Computed values

crystal & space group & case & functional & remark & result \\
\hline
reaction SiCl$_{4}$(g) + e⁻ → SiCl$_{3}$⁺(g) + Cl(g) + 2e⁻ & - & - & B2GP-PLYP-D3(BJ)//ωB97X-D3(BJ) & not checked against measurements & thermochemical threshold energy at 0 K 12.43 eV \\
RuAl (ruthenium aluminide) & Pm$\bar{3}$m & freestanding 0.78-nm-thick (111)-oriented thin film, 9 atomic planes, Al termination on each side, ordered F adsorption on the top surface at 6.5 atoms nm⁻² & PBEsol on rescaled r2SCAN geometries & - & density of states at the Fermi level (per atom of the conductor) 0.624 states/(eV atom) \\
HCO* ⟶ CO* + H* at the Si-terminated (011) facet of IrSi (lattice constants b < a < c) & - & - & rev-vdW-DF2 & not checked against measurements & reaction energy (each species adsorbed separately) -0.10 eV \\
one Ir adatom on Ir(111) with substitutional Ga at x = 0.25 in the first atomic layer & - & - & transition-state theory on r2SCAN+rVV10 & not checked against measurements; the added element's arrangement is assumed & rate per path of hopping in the easiest direction (25 °C) 1.7e+06 s⁻¹; rate per path of hopping in the easiest direction (100 °C) 3e+07 s⁻¹; rate per path of hopping in the easiest direction (250 °C) 8.2e+08 s⁻¹; rate per path of hopping in the easiest direction (400 °C) 5.1e+09 s⁻¹ \\
a-Al$_{2}$O$_{3}$ (7.2 OH/nm²) & - & full inhibitor layer of dichlorodimethylsilane (bound by SiMe2Cl2 + H* → SiC2H6Cl* + HCl), A = 1.11 nm², θ = 3.6 molecules nm⁻² & r2SCAN+rVV10 & one patch of a glass that a learned potential made; the slab has a lower form & highest occupied level of the slab (relative to vacuum) -6.78 eV; lowest unoccupied level of the slab (relative to vacuum) -2.26 eV \\
bare TiN(100) & - & O atom (bonded to Ti of the surface) of reacted N2O (split into N2 (on Ti) and O (on Ti)), coverage 0.86 per nm² & PBEsol ΔSCF on r2SCAN+rVV10 geometries & its lab check passed, but had no case like this; other products may be lower & core-level O 1s binding energy (from the Fermi level, calibrated to one measured line) 529.08 eV \\
isolated neutral He–S diatomic system & - & head-on impact, CM-frame energies, lowest electronic state obtained & scalar-relativistic PBE0 & not checked against measurements & distance of closest approach (at 1000 eV) 0.1762 Å; distance of closest approach (at 3000 eV) 0.0893 Å \\
adsorbate-free Cu(100) surface & - & ordered monolayer of the alkyne C10H18 (R-C≡CH → RCC* + ½ H2, R = octyl), molecules packed at 5.26 per nm², 2 to a cell & optB88-vdW on rev-vdW-DF2 geometries & this kind of calculation missed its lab check; such changes were mostly too negative; noisy by about 0.05 eV & change in work function on coating -1.89 eV \\
gaseous Zn(NMe2) & - & - & PBE0-D3(BJ) & - & Zn-N distance (centre to ligand) 1.901 Å; intrinsic atomic orbital charge on the central Zn 0.63 e; Bader charge on the central Zn 0.44 e \\
otherwise H-covered Ge(001)-2×1 & - & reaction Si2H6(g) → Si2H5* + H* (dissociative adsorption) at the two atoms of one dimer (bare Ge and bare Ge), 2.56 nm² cell & HSE06-D3(BJ)//r2SCAN+rVV10 & not checked against measurements & adsorption energy before reaction (negative if bound) -0.67 eV; reaction energy (from the separated reactants to the product) -1.95 eV \\
polar orthorhombic (Pca21) ZrO2 with uncompensated vacancies on 6.25% of the O sites & - & stress-free, Zr32O60 cell, uniform polarization reversal through the tetragonal structure & r2SCAN+rVV10 & - & mean travel of the anions relative to the cations 0.656 Å; effective charge of an anion over its travel -1.97 e \\
InGaZnO$_{4}$ in the amorphous phase & - & O atom (bonded to 2 Ga and 1 Zn; 3.32 Å from the defect) at an O vacancy (charge +2; the missing O was bonded to 1 Ga and 2 Zn; nearest metals Zn at 2.3 Å, Zn at 3.0 Å, Ga at 3.4 Å, Zn at 3.5 Å and Ga at 3.6 Å) & LAK on r2SCAN geometries & such values missed their lab check; a learned potential made the glass; includes a lasting rearrangement of the glass & quadrupole coupling C_Q of ¹⁷O 4.37 MHz \\